* ordered Zn₀.₁₂₅Cd₀.₈₇₅Se₀.₁₂₅Te₀.₈₇₅ (Pmm2, orthorhombic): GGA-PBEsol calculated band gap Eg 0.5 eV